a single Ir adatom at an A step (with a square microfacet), with Ni in every second site of its edge, of Ir(111) was studied in transition-state theory on r²SCAN+rVV10 with PBEsol's prefactor (remark: this method missed its lab check on barriers; the adatom is metastable, as it's lower once it enters or rearranges the surface; the slab's magnetism may be an artefact; the added element's arrangement is assumed), where its k$_{hop}$,down per path (T = 25 °C) equals 2.2 s⁻¹, its k$_{hop}$,down per path (T = 100 °C) equals 530 s⁻¹, its k$_{hop}$,down per path (T = 250 °C) equals 280000 s⁻¹ and its k$_{hop}$,down per path (T = 400 °C) equals 9.1e+06 s⁻¹.

one adsorbed Rh atom at a B-type step (triangular microfacet) of Rh(111) with an alternating Rh–Ni step edge was studied in transition-state theory on RPBE with PBEsol's prefactor (remark: the same calculation in r2SCAN+rVV10 missed its lab check on barriers; the program warned about an electronic state; functionals disagree on its spin; the slab's magnetism may be an artefact; the added element's arrangement is assumed), where its k$_{hop}$,down per path (T = 25 °C) equals 500 s⁻¹, its k$_{hop}$,down per path (T = 100 °C) equals 42000 s⁻¹, its k$_{hop}$,down per path (T = 250 °C) equals 6.5e+06 s⁻¹ and its k$_{hop}$,down per path (T = 400 °C) equals 1.1e+08 s⁻¹.

a lone Ru adatom at an A-type step edge on the Ru(0001) surface was studied in transition-state theory on r²SCAN+rVV10 with PBEsol's prefactor (remark: this method missed its lab check on barriers; the slab's magnetism may be an artefact), where its k$_{hop}$,down per path (T = 25 °C) equals 0.00032 s⁻¹, its k$_{hop}$,down per path (T = 100 °C) equals 0.53 s⁻¹, its k$_{hop}$,down per path (T = 250 °C) equals 2500 s⁻¹ and its k$_{hop}$,down per path (T = 400 °C) equals 270000 s⁻¹.

Mo/Mo(110), single adatom at a close-packed step with alternating Mo and In edge atoms was studied in transition-state theory on r²SCAN+rVV10 (remark: this method missed its lab check on barriers; the adatom is metastable, as it's lower once it enters or rearranges the surface; the slab's magnetism may be an artefact; the added element's arrangement is assumed), where its k$_{hop}$,down per path (T = 25 °C) equals 9.5e-22 s⁻¹, its k$_{hop}$,down per path (T = 100 °C) equals 6.5e-15 s⁻¹, its k$_{hop}$,down per path (T = 250 °C) equals 4e-07 s⁻¹ and its k$_{hop}$,down per path (T = 400 °C) equals 0.0084 s⁻¹.